DFT results

Compound	Symmetry	Case	Theory	Remark	Result	measured
In5AlP5Sb	P3m1	+2% uniaxial strain along [1-100]	r2SCAN	-	volume 26.5 Å³/atom	-
Sc6Zn6SnPb2	C2/m	-	SevenNet-l3i5 (machine-learned potential)	without LO-TO splitting	top optical phonon 217 cm-1	-
TbCuC$_2$	Amm2, No. 38	-	HSE06	-	density of states within about 0.2 eV of the Fermi level 0.163 states/eV per atom; spin polarisation near the Fermi level 3.25 %; largest spin moment on one atom 6.030 μB	-
VCd$_3$	Pm$\bar{3}$m, No. 221	uniaxial strain ∥ [110]: -1.5%	r2SCAN	not the ground state	density of states within about 0.2 eV of the Fermi level 0.637 states/eV per atom; mean Fermi velocity 4.872 10⁵ m/s; spin polarisation near the Fermi level 23.96 %; largest spin moment on one atom 2.705 μB; energy relative to the unstrained cell 0.789 meV/atom; uniaxial stress, positive in tension -1.125 GPa	-
Ti$_4$RuCo$_4$Ni	P4/mmm, No. 123	(001) plane strained biaxially by -0.75%	r2SCAN	-	strain normal to the (001) plane 0.506 %	-
CsSrP	P4/nmm, No. 129	same cell size and shape as CsCaP	HSE06	-	theoretical smallest direct gap 2.233 eV; shear modulus (Hill average) 11.55 GPa; Young's modulus (Hill average) 30.75 GPa; elastic constant C11 50.72 GPa; elastic constant C12 17.95 GPa; elastic constant C13 21.63 GPa	-
ScSn$_2$N$_3$	P$\bar{3}$m1, No. 164	-	PBEsol	-	bulk modulus 163 GPa	-
K$_2$CuC$_2$O$_6$	Fdd2, No. 43	at a pressure of 3 GPa	PBEsol	-	largest spin moment on one atom 0.587 μB	-
Sc4In3N7	I4/mmm	I4/mmm order with 38% unlike pairs	HSE06	-	theoretical band gap 1.52 eV	-
PtPdGe$_2$Si$_2$	R$\bar{3}$m, No. 166	-	MACE-MPA-0 (machine-learned potential)	-	energy of formation -0.24 eV/atom	-
Sc4PdPt2Ga	R-3m	-	HSE12s	-	density of states within about 0.2 eV of the Fermi level 0.473 states/eV per atom	-
ZrVW	Imma, No. 74	-	r2SCAN	-	energy of formation -0.08 eV/atom	-
L12 TiPd$_3$	-	+2.4% equibiaxial strain in (111), other strain components zero	HSE06	-	theoretical band gap 0.00 eV	-
In4Al2P5As	P3m1	-	PBEsol	-	hole mass (harmonic mean over directions) 0.209 m_e	-
V$_2$MoGe$_2$	P4/mbm, No. 127	-	HSE06	-	theoretical band gap 0.00 eV	-
NbWTa$_2$Te$_8$	Pmm2, No. 25	same cell size and shape as NbWRe$_2$Te$_8$	r²SCAN+rVV10	-	mean distance to the nearest neighbour 2.752 Å; mean distance from the Ta site to its 8 nearest neighbours 2.939 Å	-
CaFeTeO$_6$	P312, No. 149	120° magnetic spiral	PBEsol	-	largest spin moment on one atom 1.683 μB	-
LiNbO3-type MgTiO3	R3c	-2% biaxial strain in the (0001) plane	HSE06	-	theoretical smallest direct gap 5.411 eV; hole mass (harmonic mean over directions) 1.710 m_e; energy relative to the unstrained cell 10.62 meV/atom; mean in-plane stress, positive in tension -8.596 GPa	unstrained MgTiO3 (geikielite, R-3): band gap 3.7 eV
BaCaSnBiO$_6$	F$\bar{4}$3m, No. 216	-	HSE06	-	density of states within about 0.2 eV of the Fermi level 0.094 states/eV per atom	-
wurtzite zinc telluride	P6$_3$mc, No. 186	(11$\bar{2}$0) plane strained biaxially by -1.5%	r2SCAN	-	mean electron mass 0.20 m_e	unstrained ZnTe (F-43m): electron mass 0.12 m_e (average weighted mass)
SnGeCSi5	P222	+1.5% uniaxial strain along [001]	PET-MAD-S 1.6 (machine-learned potential)	-	volume 19.0 Å³/atom	-
Cd₂AgV	P4/mmm, #123	with the lattice vectors of VCuCd₂	r2SCAN	-	reflectance at 589 nm 61.12 %; refractive index at 589 nm 5.430; extinction coefficient at 589 nm 3.809; refractive index at 193 nm 1.219; extinction coefficient at 193 nm 1.957	-
Tl2GeClBr5	I4mm	-	SCAN	doubtful: it includes the strain energy of another functional's geometry	energy of formation -0.89 eV/atom	-
TaSSe	R3m, No. 160	same cell size and shape as ReSSe	optB88-vdW	-	theoretical band gap 0.00 eV	unstrained TaSSe (1T, P-3m1): band gap 0 eV (a metal, no gap)